Simulation summary

Within AM05, Na4Mg4Sb3P [Cm] is found to have a conduction-band effective mass of 0.11 m_e.
Within r2SCAN, vanadium at the Ti position in trigonal Al1 Ti1 [P-3m1, No. 164] (site fraction 1/18) (remark: doubtful: it includes the strain energy of another functional's geometry) is found to have a substitution energy of 0.5 eV.
Measurements on AlN (F-43m) find a band gap of 5.34 eV (zinc blende, indirect). 3C-AlN was studied in HSE06@PBE, where its theoretical electronic band gap equals 4.6 eV.
Within PBEsol+D3, a neutral Bi-on-Te antisite defect in hexagonal Bi1 Cl1 Te1 [P63mc, No. 186] (24-atom supercell, -1% in-plane biaxial strain, (0001)-oriented in the ordered crystal's frame) (remark: doubtful) is found to have a total spin moment per cell of 0.444 μ_B and a maximum local spin moment of 0.192 μ_B.
Within LDA, a neutral Sn-on-Ge antisite defect (site 2 of 3) in monoclinic ordered Sn0.25Ge0.75Se0.75Te0.25 [Pm, No. 6] (relative to the pure elements, supercell of 32 atoms) is found to have a ΔE_f of -0.2 eV.
A sheet of AuBr [P42/ncm] (1 layer) was studied in revTPSS, where its electron affinity (EA) equals 3.2 eV.
Pr substituting for Mn in MnZnO3 [R32] (1 in 8) was studied in r2SCAN (remark: doubtful: it includes the strain energy of another functional's geometry), where its substitution energy equals -2.9 eV.
Neutral Li at an interstitial site in rock-salt CdS [Fm-3m, No. 225] (32-atom supercell) was studied in PBEsol, where its largest atomic shift in the host crystal equals 0.265 Å.
Within LDA, the (11-20) surface of MnBi [P63/mmc] (6.5 Å film) is found to have a net spin moment of 1.9 μ_B/atom.
MnZnS2 [P3m1] was studied in r2SCAN (remark: not the ground state), where its a equals 3.885 Å, its c-axis lattice parameter equals 6.393 Å, its volumetric mass density equals 3.664 g cm⁻³, its mean nearest-neighbor separation equals 2.361 Å and its shortest interatomic contact equals 2.334 Å.
tetragonal O2 Pb1 Sn1 [P4/nmm, No. 129] was studied in PET-OMAD-S+D3(BJ) (machine-learned potential), where its volume per atom equals 17 Å³/atom.
Within optB88-vdW, the (001) facet of monoclinic Mo1 N2 O2 Ti1 [C2/m, No. 12] (slab thickness = 18.9 Å) is found to have an electron affinity (EA) of 5.2 eV.